Computed values

Q: What does HSE06 + Boltzmann transport with a constant relaxation time give for Bi2Pd2Ba (P2_1/m) (r2SCAN-relaxed structure, b < a < c) (remark: the same calculation in r2SCAN missed its lab check on Hall coefficients for a constant mean free path; without dispersion, so weakly bound layers or chains may lie too far apart; so anisotropic that a polycrystal's value can lie far from the mean)?
A: The ordinary Hall coefficient R_0 in the weak-field limit at 295 K, averaged over directions (negative for electron-like carriers) is 2.73 ×10⁻¹⁰ m³/C.

Q: What does PBEsol + Boltzmann transport with a constant relaxation time give for ThCr2Si2-type Rh2BaAs2 (structure optimized with r2SCAN) (remark: the same calculation in r2SCAN missed its lab check on Hall coefficients for a constant mean free path; the mean Hall coefficient's sign depends on the scattering that is assumed)?
A: The ordinary Hall effect (OHE) coefficient in a weak a-axis magnetic field at 295 K (negative for electrons) is 0.015 ×10⁻¹⁰ m³/C, the initial slope dρ_H/dB of the ordinary Hall resistivity at 295 K for B ∥ c (negative if electron-like) is 0.507 ×10⁻¹⁰ m³/C and the ordinary Hall coefficient R_0 in the weak-field limit at 295 K, averaged over directions (negative for electron-like carriers) is 0.179 ×10⁻¹⁰ m³/C.

Task: estimate the LAK + Boltzmann transport with a constant mean free path result for ordered Mg0.625Hg0.375 (P6_3/mcm) (structure optimized with r2SCAN) (remark: the same calculation in r2SCAN missed its lab check).
Answer: ordinary Hall effect (OHE) coefficient in a weak a-axis magnetic field at 295 K (negative for electrons) 4.66 ×10⁻¹⁰ m³/C, initial slope dρ_H/dB of the ordinary Hall resistivity at 295 K for B ∥ c (negative if electron-like) 3.85 ×10⁻¹⁰ m³/C and ordinary Hall coefficient R_0 in the weak-field limit at 295 K, averaged over directions (negative for electron-like carriers) 4.39 ×10⁻¹⁰ m³/C

Q: What does HSE06 + Boltzmann transport with a constant mean free path give for CeCo4B4-type Rh4LuB4 (structure optimized with r2SCAN) (remark: the same calculation in r2SCAN missed its lab check)?
A: The ordinary Hall effect (OHE) coefficient in a weak a-axis magnetic field at 295 K (negative for electrons) is -0.588 ×10⁻¹⁰ m³/C, the initial slope dρ_H/dB of the ordinary Hall resistivity at 295 K for B ∥ c (negative if electron-like) is -3.09 ×10⁻¹⁰ m³/C and the ordinary Hall coefficient R_0 in the weak-field limit at 295 K, averaged over directions (negative for electron-like carriers) is -1.42 ×10⁻¹⁰ m³/C.